Within r²SCAN+rVV10, tetragonal MoSi₂(110) grown on triclinic Fe₃Al₂Si₃(001) is found to have a shortest interfacial contact distance of 2.24 Å and an interfacial dipole of -0.25 eV.
cubic Rh(110) grown on cubic Bi₄Si₃O₁₂(110) was studied in r²SCAN+rVV10, where its shortest interfacial contact distance equals 2.07 Å and its interfacial dipole equals 0.12 eV.
Within r²SCAN+rVV10, TaN(10-10) [P-6m2] grown on rhombohedral NaHF₂(01-12) is found to have a shortest interfacial contact distance of 2.30 Å and an interfacial dipole of 1.14 eV.
Within r²SCAN+rVV10, hexagonal V₂AlC(0001) grown on orthorhombic GdAlO₃(100) is found to have a shortest interfacial contact distance of 1.89 Å and an interfacial dipole of 1.66 eV.
Within r²SCAN+rVV10, TaN(10-11) [P-62m] grown on orthorhombic Ca₃Ti₂O₇(100) is found to have a shortest interfacial contact distance of 1.90 Å and an interfacial dipole of 2.48 eV.
tetragonal Pt₃Ge(101) grown on orthorhombic Ca₃VN₃(010) was studied in r²SCAN+rVV10, where its shortest interfacial contact distance equals 1.95 Å and its interfacial dipole equals 3.02 eV.
rhombohedral LaAlO₃(01-12) grown on rhombohedral Bi₂GeTe₄(0001) was studied in r²SCAN+rVV10, where its shortest interfacial contact distance equals 2.05 Å.
Within r²SCAN+rVV10, cubic CuAu₃(110) grown on cubic Na₂S(111) is found to have a shortest interfacial contact distance of 2.42 Å and an interfacial dipole of 2.59 eV.
Pbam Ti9Se2(010) on Pnnm PtO2(100) was studied in r²SCAN+rVV10, where its shortest interfacial contact distance equals 1.78 Å and its interfacial dipole equals -2.95 eV.
cubic PdAs₂(100) grown on cubic HfPdSn(100) was studied in r²SCAN+rVV10, where its shortest interfacial contact distance equals 2.56 Å and its interfacial dipole equals 0.95 eV.
cubic Mo₃Ga(100) grown on orthorhombic GeS(001) was studied in r²SCAN+rVV10, where its shortest interfacial contact distance equals 2.36 Å and its interfacial dipole equals -0.59 eV.
P42/mnm IrO2(100) on Fd-3m MgAl2O4(110) was studied in r²SCAN+rVV10, where its shortest interfacial contact distance equals 1.86 Å and its interfacial dipole equals 0.80 eV.
trigonal SrMg₂Bi₂(10-11) grown on rhombohedral B(10-11) was studied in r²SCAN+rVV10, where its shortest interfacial contact distance equals 2.16 Å.
Within r²SCAN+rVV10, Fddd TiGe2(111) on P63/mmc MoTe2(0001) is found to have a shortest interfacial contact distance of 3.30 Å and an interfacial dipole of 0.06 eV.
I41/amd WB(001) on P42/nmc HfO2(001) was studied in r²SCAN+rVV10, where its shortest interfacial contact distance equals 2.09 Å and its interfacial dipole equals 0.27 eV.
Fm-3m Pd(111) on P42/mnm NiF2(101) was studied in r²SCAN+rVV10, where its shortest interfacial contact distance equals 2.23 Å and its interfacial dipole equals -0.44 eV.